formula & symmetry & system & functional & remark & result \\
\hline
Ir(111)-supported W5 cluster & - & without surface reaction & RPBE & the same calculation in r2SCAN+rVV10 missed its lab check & energy of the heaped or upright form less the flat-lying form 0.88 eV \\
amorphous Ga-Zn oxide (Ga:Zn = 1:1) & - & Ga atom (bonded to 4 O; 3.86 Å from the defect) at interstitial H (charge -1; as a hydroxyl; nearest metals Ga at 2.4 Å, Zn at 2.4 Å, Zn at 2.7 Å, Zn at 3.1 Å and Zn at 3.2 Å) & LAK on r²SCAN geometries & such values missed their lab check; a learned potential made the glass; metals trap two of the electrons, and in HSE06 such forms are almost never as stable as charge +1; includes a lasting rearrangement of the glass & nuclear quadrupole coupling constant C_Q of ⁷¹Ga 13.1 MHz \\
clean (110)-oriented NiAl surface & - & surface Ni atom (bonded to 6 Al and 4 Ni, and to C of the adsorbate; level with the adsorbate-free surface's top heavy atom) beside reacted Ni(CO)4 (split into C3NiO3 (on Al and Ni) and CO (on Ni)), adsorption density 1.08 nm⁻² & r²SCAN ΔSCF on r²SCAN+rVV10 geometries & its lab check passed, but had no case like this; other products may be lower & nickel 2p3/2 electron binding energy below the Fermi level after calibration against a single experimental peak 853.77 eV; E$_B$(Ni 2p3/2) − E$_B$(substrate Ni 2p3/2) 0.90 eV; initial-state Ni 2p3/2 chemical shift referenced to the substrate signal 0.97 eV; final-state term of ΔE$_B$(Ni 2p3/2) relative to the substrate peak -0.07 eV \\
gaseous sulfur hexafluoride (SF6) & - & F atom (bonded to S; one of 6 alike), isolated molecule & PBEsol ΔSCF on r²SCAN+rVV10 geometries & - & E$_B$(F 1s) (E$_{vac}$ = 0, calibrated to one experimental line) 694.80 eV; F 1s BE shift (reference: F attached to H in HF vapor) 0.49 eV \\
reaction Hf(MeCp)(NH2)* → Hf(MeCp)(NH)* + H* on Hf/N-terminated HfN(100) & - & - & optB88-vdW//rev-vdW-DF2 & this method puts whole depositions too far uphill; the program warned about an electronic state & reaction energy with each species adsorbed separately -0.38 eV \\
gaseous SnH2(NMe2)2⁺ & - & doublet, cation of: bis(dimethylamido)dihydridotin & ωB97X-D3(BJ) & - & net Hirshfeld charge on the Sn atom 0.64 e; Hirshfeld charge of each terminal hydrogen attached directly to the central tin -0.04 e; minimum q$_{Hirshfeld}$ among the NMe₂ ligands -0.01 e; max q$_{Hirshfeld}$(NMe2 ligand) 0.44 e; net Hirshfeld spin population at the Sn site 0.02; Hirshfeld spin population per terminal H on the central Sn 0.01 \\
clean TiN (100) facet & - & MoCl5 adsorbed on a full inhibitor layer of hexanethiol (bound by HexSH → C6H13S* + ½ H2; 5.6 per nm²), simulation cell cross-section 1.78 nm² & rev-vdW-DF2//r²SCAN+rVV10 & not checked against measurements; the adsorbed precursor is ionized, so this holds only at about one per cell & molecular adsorption energy (negative if bound) -0.68 eV \\
wet-etch step in which aqueous HF$_2$⁻ breaks the Si-C bond of the SiCN cluster model Si(NH$_2$)$_3$-CH$_2$SiH$_3$ & - & with 3 extra explicit water molecules and 1 M etchant, via an associative route & PBE0-D3(BJ)/SMD//B3LYP-D4 & this method missed its lab check; the change with temperature is unreliable; probably overstates the barrier, as another protonated group would leave first & log10 of the Eyring rate constant per bond (s⁻¹) at 80 °C and 1 M etchant -4.8 \\
amorphous In-Ga-Zn oxide (In:Ga:Zn = 4:2:3) & - & O atom (bonded to 2 In and 2 Ga at 1.87 to 2.47 Å), defect-free, quenched sample 3 & HSE06 on r²SCAN geometries & such values missed their lab check; a learned potential made the glass & ¹⁷O C_Q -2.81 MHz \\
K2Cu5Te5 & Cmcm & r2SCAN structure, axes a < b < c & LAK + Boltzmann transport with a constant relaxation time & the same calculation in r2SCAN missed its lab check on Hall coefficients for a constant mean free path; without dispersion, so weakly bound layers or chains may lie too far apart; a component's sign depends on the scattering that is assumed; may not be converged; so anisotropic that a polycrystal's value can lie far from the mean; numerically unsure, as it hardly conducts in one direction & normal Hall coefficient at 295 K (low field along a, negative for n-type conduction) -38.6 ×10⁻¹⁰ m³/C; initial slope dρ_H/dB of the ordinary Hall resistivity for B ∥ b at 295 K (negative if electron-like) 20.5 ×10⁻¹⁰ m³/C; weak-field ordinary Hall constant at 295 K for a c-axis field (positive if hole-like) -5.37 ×10⁻¹⁰ m³/C; ordinary Hall effect (OHE) coefficient averaged over orientations at 295 K (weak field, negative for electrons) -7.82 ×10⁻¹⁰ m³/C \\
gas-phase dissociative ionization e⁻ + Si(OEt) → Si + OEt⁺ (rearranged) + 2 e⁻ & - & - & ωB97M-V//ωB97X-D3(BJ) & not checked against measurements & thermochemical threshold at 0 K 10.81 eV \\
SiHI$_2$* → SiHI* + I* on the Si-terminated Mo$_3$Si(110) surface & - & - & RPBE//rev-vdW-DF2 & not checked against measurements & reaction energy with each species adsorbed separately -0.07 eV \\
MgO:Be (rock salt, 1 Be_Mg in 16 f.u.) & - & film of Cm symmetry, (001) orientation, epitaxially clamped to TiN & r²SCAN+rVV10 & not checked against measurements & Be effective coordination number 3; maximum Be displacement from the ideal position 0.63 Å; maximum O displacement from the ideal position 0.15 Å \\
gaseous MoCl2(PMe3)2 & - & name: dichlorobis(trimethylphosphine)molybdenum & ωB97M-V//ωB97X-D3(BJ) & not checked against measurements; a ground state's spin is unsure & vertical ionization energy 6.73 eV; first adiabatic ionization energy 6.02 eV; vertical first electron affinity 0.34 eV; AEA 0.58 eV; vertical detachment energy (VDE) of the anion 1.11 eV \\
α-molybdenum disilicide & - & $\mathrm{Zr_{Mo}}$ & DFT (PBEsol) & not checked against measurements & relaxation volume 7.8 Å³; slope of the defect formation energy versus biaxial strain in the (001) plane (tensile positive) -107 meV/%; slope of defect formation energy vs. axial tensile strain, uniaxial stress in the [100] direction -40 meV/% \\
O vacancy in the vicinity of the a-Al$_2$O$_3$/a-HfO$_2$ interface & - & 0.9 Å into the amorphous Al2O3 from interface 1, total charge 0, reaction: the O vacancy + H2 → 2 H on its cations & r²SCAN + transition-state theory with a kT/h prefactor & one path at one site in one model; the products have a lower arrangement; not checked against measurements & common logarithm of the zero-point-corrected back-reaction rate in s⁻¹ at 125 °C -1.9; common logarithm of the zero-point-corrected back-reaction rate in s⁻¹ at 400 °C 4.4 \\
the gas-phase reaction SiMe3Cl + NH3 → SiMe3(NH2) + HCl & - & - & ωB97M-V//PBE0-D3(BJ) & - & reaction enthalpy at 298 K 57.0 kJ/mol; Gibbs free energy change of the reaction at 298 K and 1 bar 55 kJ/mol; Gibbs free energy change of the reaction at 500 K and 1 bar 53 kJ/mol; Gibbs free energy change of the reaction at 700 K and 1 bar 50 kJ/mol \\
pair of neutral He and B atoms in vacuum & - & state: lowest found, energy reference: free atoms & scalar-relativistic PBE0 & not checked against measurements & interatomic potential at 0.05 Å 2223.3 eV; interatomic potential at 0.07 Å 1445.6 eV; interatomic potential at 0.1 Å 892.2 eV; interatomic potential at 0.125 Å 650.3 eV; interatomic potential at 0.15 Å 497.1 eV; interatomic potential at 0.2 Å 317.6 eV \\
4H-silicon carbide & P6$_3$mc, No. 186 & $\mathrm{Al_{Si}}$–$\mathrm{V_{C}}$, 4H, charge state -2, S = 1/2, hexagonal Si and quasi-cubic C sites, approximately Cs symmetry & DD-PBE0 on HSE06 geometries & - & combined contribution of all aluminum atoms to the net spin magnetisation 0.10 electrons; combined contribution of all carbon atoms to the net spin magnetisation 0.30 electrons; combined contribution of all silicon atoms to the net spin magnetisation 0.60 electrons \\
gaseous CuC5F3H9O5P in the saturated vapor over solid Cu4(C3H9O3P)4(O2CCF3)4 (C3H9O3P has SMILES COP(OC)OC) & - & molecular crystal, SG P$\bar{1}$, 2 f.u./primitive cell, disordered structure treated as ordered & rev-vdW-DF2 & this method missed its lab check on differences between like compounds; melting and decomposition are ignored; this method overstates metal-organics' vapor pressures, on average over tenfold; a very soft mode may overstate the entropy and pressure; this functional's sublimation energies depend on the pseudopotentials & equilibrium mole fraction at the temperature corresponding to a vapor pressure of 1 mmHg 1 \\
gaseous ZrS2 & - & name: zirconium disulfide & binary-encounter-Bethe (BEB) theory on Hartree-Fock orbitals with an ωB97M-V threshold & not checked against measurements; Hartree-Fock's electronic state may differ from DFT's & total cross section for ionization by electron impact at 10 eV 0.551 Å²; total cross section for ionization by electron impact at 12 eV 2.50 Å²; total cross section for ionization by electron impact at 15 eV 5.39 Å²; total cross section for ionization by electron impact at 20 eV 8.74 Å²; total cross section for ionization by electron impact at 30 eV 12.2 Å²; total cross section for ionization by electron impact at 50 eV 14.0 Å² \\
the gas-phase dissociation SeO2⁻ → SeO⁻ + O & - & - & ωB97M-V//ωB97X-D3(BJ) & not checked against measurements & ΔE of dissociation at 0 K 4.47 eV \\
H* on Co/Si-terminated CoSi(100) & - & 8 H* per cell, areal density 10.3 nm⁻², weakest-binding H at its minimum-energy site, other H* staying adsorbed & rev-vdW-DF2 & metastable, as a structure with two adatoms bonded lies lower & height of the hydrogen atom over the uppermost atoms of the pristine surface 1.32 Å; closest hydrogen–cobalt contact distance 1.49 Å; nearest H–H distance for the H atom 1.89 Å; distance d_H–H to the nearest neighbouring H of the overlayer 1.89 Å; Bader charge on H -0.12 e \\
substitutional Cl on the O site in amorphous Ga-Zn-O (Ga:Zn = 1:5) & - & on O site, pre-defect bond distances 1.84 Å to Ga and 1.96/2.06/2.15 Å to Zn & HSE06 (relaxed in HSE06) & a learned potential made the glass; not checked against measurements; one site in one model; the ion has left its site, so it's more like an interstitial near a neutral vacancy & (+1/−1) transition level below the conduction band 0.08 eV \\